DFT results

| Compound | Case | Functional | Remark | log10 P_rxn (per collision, T = 100 °C, high-pressure limit) | log10 P_rxn (per collision, T = 200 °C, high-pressure limit) | log10 P_rxn (per collision, T = 300 °C, high-pressure limit) | log10 P_rxn (per collision, T = 400 °C, high-pressure limit) |
|---|---|---|---|---|---|---|---|
| reaction of BBr₂I with HI to form BBrI₂ and HBr in the gas phase | - | transition-state theory with Eckart tunneling on ωB97M-V//ωB97X-D3(BJ) | this method missed its lab check on rates | -17.2 | -14.4 | -12.5 | -11.2 |
| abstraction reaction Ga(C₂H₅)₃ + CF₃ → Ga(CH₃CH)(C₂H₅)₂ + CHF₃ in the gas phase | - | transition-state theory with Eckart tunneling on ωB97M-V//ωB97X-D3(BJ) | - | -6.6 | -6.3 | -6.0 | -5.8 |
| exchange reaction TiF₄(g) + BBr₃(g) → TiBrF₃(g) + BBr₂F(g) | - | transition-state theory with Eckart tunneling on ωB97M-V//ωB97X-D3(BJ) | not checked against measurements | -6.5 | -6.0 | -5.7 | -5.5 |
| gas-phase protolysis NbH3Cp2 + HCl → NbH2Cp2Cl + H2 | - | transition-state theory with Eckart tunneling on ωB97M-V//ωB97X-D3(BJ) | this method missed its lab check on rates | -12.8 | -10.8 | -9.4 | -8.5 |
| reaction of SnH₂(CH₃)₂ with H₂ to form SnH₃(CH₃) and CH₄ in the gas phase | - | transition-state theory with Eckart tunneling on ωB97M-V//ωB97X-D3(BJ) | this method missed its lab check on rates | -40.1 | -33.3 | -28.2 | -24.6 |
| reaction MoOCl₃ + (CH₃)₂NNH₂ → MoO(CH₃N(CH₃)NH)Cl₂ + HCl in the gas phase | - | transition-state theory with Eckart tunneling on ωB97M-V//ωB97X-D3(BJ) | this method missed its lab check on rates; overstated, as the saddle lies below the reactants | -3.6 | -4.3 | -4.7 | -5.0 |
| reaction of Zn(C₂H₅)(OH) with H₂O to form Zn(OH)₂ and C₂H₆ in the gas phase | - | transition-state theory with Eckart tunneling on ωB97M-V//ωB97X-D3(BJ) | this method missed its lab check on rates | -16.2 | -13.8 | -12.2 | -11.0 |
| gas-phase protolysis Cu(dmap)2 + (CH3)2NNH2 → Cu(CH3N(CH3)NH)(dmap) + Hdmap | Hdmap: 1-dimethylamino-2-propanol, dmap: 1-dimethylamino-2-propoxide | transition-state theory with Eckart tunneling on ωB97M-V//ωB97X-D3(BJ) | this method missed its lab check on rates | -10.5 | -9.2 | -8.8 | -8.5 |
| gas-phase insertion pathway from SiCl(CH₃)₃ + GeH₂ to CH₃GeH₂SiCl(CH₃)CH₃ | - | transition-state theory with Eckart tunneling on ωB97M-V//ωB97X-D3(BJ) | this method missed its lab check on rates; may be far slower at low pressure | -16.8 | -14.3 | -12.7 | -11.5 |
| reaction of Sn(CH₃)I₃ with HI to form SnI₄ and CH₄ in the gas phase | - | transition-state theory with Eckart tunneling on ωB97M-V//ωB97X-D3(BJ) | this method missed its lab check on rates | -24.9 | -20.7 | -17.9 | -15.9 |
| gas-phase ligand exchange NbH3Cp2 + AlCl3 → NbH3CpCl + AlCpCl2 | - | transition-state theory with Eckart tunneling on ωB97M-V//ωB97X-D3(BJ) | not checked against measurements; the pair may be trapped as a complex | -16.6 | -14.0 | -12.5 | -11.5 |
| the gas-phase protolysis Ru(EtCp)(dmpd) + HI → Ru(dmpd)I + EtCpH | EtCpH: 1-ethylcyclopentadiene, dmpd: 2,4-dimethylpentadienyl | transition-state theory with Eckart tunneling on ωB97M-V//ωB97X-D3(BJ) | this method missed its lab check on rates; a structure keeps a stray imaginary mode; a lower saddle may exist | -27.0 | -22.1 | -19.0 | -16.7 |